Calculated properties

At the PBE level, Pt4Co2Ge3 in Amm2, #38 shows a volume of 14.6 Å³/atom.
At the PBE level, lanthanum yttriate in P3m1, #156 shows a volume of 15.2 Å³/atom.